Simulation summary

[DFT (r2SCAN)] MgZr2Pt4Zn in R3m, R3m order with 25% unlike pairs: D(E) averaged from about 0.4 eV below to about 0.4 eV above EF = 0.475 states/eV per atom, E − E(R3̄m order, 100% unlike pairs) = 60.68 meV/atom
[optB86b-vdW] Nb₄Ru₂NiAl₉ in #99: D(E) averaged from about 0.4 eV below to about 0.4 eV above EF = 0.685 states/eV per atom
[SCAN] Ba₂SrAl₂SnO₉ in #164: D(E) averaged from about 0.4 eV below to about 0.4 eV above EF = 0.703 states/eV per atom
[OFR2] Ru₇Ge₃Si in #187: D(E) averaged from about 0.4 eV below to about 0.4 eV above EF = 0.953 states/eV per atom, spin polarisation of the electronic states near the Fermi level = -5.26 %, largest single-site spin moment (m_max) = 0.861 Bohr magnetons
[r2SCAN+SOC] ScRhSi in Pnma: D(E) averaged from about 0.4 eV below to about 0.4 eV above EF = 0.419 states/eV per atom
[DFT (r2SCAN)] TiNb₃Co₇Cu in #160: D(E) averaged from about 0.4 eV below to about 0.4 eV above EF = 1.315 states/eV per atom
[DFT (r2SCAN)] Ru₆Al₅Ge in #65: D(E) averaged from about 0.4 eV below to about 0.4 eV above EF = 0.631 states/eV per atom
[DFT (r2SCAN)] Mg₂Cu₃Ge in #194: D(E) averaged from about 0.4 eV below to about 0.4 eV above EF = 0.219 states/eV per atom
[DFT (r2SCAN)] CrPt₅ in #6: D(E) averaged from about 0.4 eV below to about 0.4 eV above EF = 1.145 states/eV per atom, largest single-site spin moment (m_max) = 3.125 Bohr magnetons
[r2SCAN+SOC] NaLaNiCuAs2 in P-6m2, +0.8% biaxial strain in the (0001) plane: D(E) averaged from about 0.4 eV below to about 0.4 eV above EF = 0.525 states/eV per atom
[DFT (r2SCAN)] FeCo₉Pt₂ in #156, biaxial ε∥ = +3%, (112̄0) plane: D(E) averaged from about 0.4 eV below to about 0.4 eV above EF = 0.791 states/eV per atom, spin polarisation of the electronic states near the Fermi level = -66.31 %, largest single-site spin moment (m_max) = 3.103 Bohr magnetons
[r2SCAN+D3(BJ)] ZrTi2Pd5 in Imm2: D(E) averaged from about 0.4 eV below to about 0.4 eV above EF = 0.646 states/eV per atom
[rSCAN] Ga₆AlAsSb₆ in #160, pressurized to 4 GPa: D(E) averaged from about 0.4 eV below to about 0.4 eV above EF = 0.039 states/eV per atom
[DFT (PBEsol)] TiMoSi₆C₈ in #160, pressurized to 10 GPa: D(E) averaged from about 0.4 eV below to about 0.4 eV above EF = 0.144 states/eV per atom
[BLYP] NbIrSi in #62: D(E) averaged from about 0.4 eV below to about 0.4 eV above EF = 0.409 states/eV per atom
[BEEF-vdW] NbMoSeTe3 in P-6m2, -2.25% uniaxial strain along [1-100]: D(E) averaged from about 0.4 eV below to about 0.4 eV above EF = 0.635 states/eV per atom, E_strain = 3.663 meV/atom, σ_uniaxial (tensile > 0) = -1.899 GPa
[DFT (LDA)] Zn₈S₃Se₄Te in #123 (remark: doubtful): D(E) averaged from about 0.4 eV below to about 0.4 eV above EF = 0.324 states/eV per atom
[HSE12s] HfZr₆In in #38, uniaxial strain ε = +1.6% along [001]: D(E) averaged from about 0.4 eV below to about 0.4 eV above EF = 1.007 states/eV per atom
[r2SCAN-L] TiCoRhSi in #65, biaxial ε∥ = +1%, (001) plane: D(E) averaged from about 0.4 eV below to about 0.4 eV above EF = 0.638 states/eV per atom
[DFT (r2SCAN)] Mo₁₀Si₆C in #162, in the unit cell of Nb₁₀Si₆C: D(E) averaged from about 0.4 eV below to about 0.4 eV above EF = 0.859 states/eV per atom
[hybrid DFT (HSE06)] Y₈C₂BiAs₃ in #38: D(E) averaged from about 0.4 eV below to about 0.4 eV above EF = 0.599 states/eV per atom
[WC] Ga3Al5N7P in P3m1, +2.25% shear strain between [1-100] and [0001]: D(E) averaged from about 0.4 eV below to about 0.4 eV above EF = 0.062 states/eV per atom
[r2SCAN+D3(BJ)] TiSn₃SSe₇ in #6, biaxial ε∥ = -2.4%, (001) plane: D(E) averaged from about 0.4 eV below to about 0.4 eV above EF = 0.236 states/eV per atom, E_strain = 11.74 meV/atom, ⟨σ∥⟩ (tension positive) = -3.285 GPa
[DFT (PBEsol)] Mn2Ga3 in P-3m1, no spin: D(E) averaged from about 0.4 eV below to about 0.4 eV above EF = 1.226 states/eV per atom, total energy relative to the ferromagnetically initialized calculation = 185.2 meV per Mn atom
[OFR2] Ag₁₂Zn₃Sn in #123: D(E) averaged from about 0.4 eV below to about 0.4 eV above EF = 0.259 states/eV per atom
[MS-PBEl] ZrSn₃TeS₇ in #6: D(E) averaged from about 0.4 eV below to about 0.4 eV above EF = 0.112 states/eV per atom
[TM] V₂SnO₆ in #162, spin-paired calculation: D(E) averaged from about 0.4 eV below to about 0.4 eV above EF = 0.691 states/eV per atom
[BEEF-vdW] Mo₂W₂PdPt₇ in #25, biaxial ε∥ = +1.5%, (001) plane: D(E) averaged from about 0.4 eV below to about 0.4 eV above EF = 0.598 states/eV per atom
[PBEsol+SOC] V8N in P42/mnm: D(E) averaged from about 0.4 eV below to about 0.4 eV above EF = 1.029 states/eV per atom
[r2SCAN+D3(BJ)] Sn₃Pt₂Se₁₀ in #164, in the unit cell of Sn₃Pt₂S₁₀: D(E) averaged from about 0.4 eV below to about 0.4 eV above EF = 0.105 states/eV per atom
[hybrid DFT (HSE06)] Ba₂PbScTi₂O₉ in #164: D(E) averaged from about 0.4 eV below to about 0.4 eV above EF = 0.453 states/eV per atom
[DFT (PBEsol)] MnFe₅CoGe in #10, biaxial ε∥ = +2%, (100) plane (remark: doubtful: the average over energy may be far from the value at the Fermi level itself, and can even change the other way): D(E) averaged from about 0.4 eV below to about 0.4 eV above EF = 0.998 states/eV per atom